Computed values

RPBE on rescaled r²SCAN geometries predicts that a self-supporting film (orientation (100), thickness 0.42 nm) of TiN (Fm-3m) (number of atomic layers: 2, T: 300 K, transport axis: [001]) (remark: not checked against measurements) has a ballistic conductance per unit width G/W of 6.92 G₀/nm, a G_ballistic/A of 1.25 ×10¹⁵ S/m², a ratio of ballistic conductance per cross-sectional area to that of the bulk of 1.14 and a σ/σ_bulk (same constant τ) of 0.945.

transition-state theory on rev-vdW-DF2//r²SCAN+rVV10 predicts that bis(tert-butylimido)bis(dimethylamido)molybdenum adsorbed on hydroxylated ZrO2(-111) in the monoclinic phase, with 4.5 bridging OH/nm² (surface cell area 1.33 nm²) (remark: not checked against measurements; includes a rearrangement of the surface) has an activation energy for molecular desorption from the Arrhenius equation at 250 °C of 1.53 eV, a log10 k_des (k_des in s⁻¹) for desorption of the intact molecule at 150 °C of 6.3, a log10 k_des (k_des in s⁻¹) for desorption of the intact molecule at 250 °C of 9.8 and a log10 k_des (k_des in s⁻¹) for desorption of the intact molecule at 350 °C of 12.1.

DFT (r2SCAN) predicts that an O atom (bonded to 1 In, 1 Ga and 1 Zn; 3.92 Å from the defect) at an O vacancy (charge 0; the missing O was bonded to 3 In and 1 Ga; nearest metals In at 1.5 Å, In at 1.9 Å, Ga at 2.4 Å, In at 2.8 Å and Zn at 3.2 Å) in amorphous InGaZnO_x (In/Ga/Zn molar ratio 2/1/1) (remark: such values missed their lab check; a learned potential made the glass; includes a lasting rearrangement of the glass) has an oxygen-17 quadrupolar coupling C_Q of 3.64 MHz and a quadrupolar asymmetry of 0.22.

RPBE on r²SCAN+rVV10 geometries predicts that a zero-bias MIM junction of FE Hf0.5Zr0.5O2(001) (Pca2_1) with Mo(110) on both sides (8 cation planes thick, ordered alloy, bcc Mo strained to fit the film, abrupt single-domain model, polarization counted from cubic fluorite, with Nb in place of all the outermost cations and 1/2 O added for each outermost cation at its top interface, at the top electrode) (remark: the same calculation in r2SCAN+rVV10 missed its lab check; includes any change in the interface's bonding) has a change in electron barrier height on polarisation reversal (pointing away from the electrode minus towards it) of 0.41 eV.